Calculated properties

gaseous TeBr⁺ (triplet, cation of: tellurium monobromide) was studied in ωB97X-D3(BJ), where its zero-point energy equals 0.021 eV and its harmonic wavenumber equals 338 cm-1. Within ωB97X-D3(BJ), gaseous Ti(OH)4⁻ (doublet, anion of: tetrahydroxotitanium) is found to have a zero-point energy of 1.380 eV. Within ωB97X-D3(BJ), gaseous GeBrI2⁺ (singlet, cation of: bromodiiodogermyl radical) is found to have a zero-point energy of 0.076 eV. gaseous HfMe2⁻ (doublet, anion of: dimethylhafnium) was studied in ωB97X-D3(BJ), where its zero-point energy equals 1.765 eV. gaseous InFCl2 (name: dichlorofluoroindium) was studied in ωB97X-D3(BJ), where its zero-point energy equals 0.109 eV. Within ωB97X-D3(BJ), gaseous Ta(OMe)4 (name: tetramethoxotantalum) is found to have a zero-point energy of 4.551 eV. gaseous MoF3(NH2)⁺ (doublet, cation of: amidotrifluoromolybdenum) was studied in ωB97X-D3(BJ), where its zero-point energy equals 0.893 eV, its lowest harmonic wavenumber equals 104 cm-1 and its highest harmonic wavenumber equals 3559 cm-1. Within ωB97X-D3(BJ), gaseous Ru(CO)4(N2) (name: tetracarbonyl(dinitrogen)ruthenium) is found to have a zero-point energy of 1.125 eV.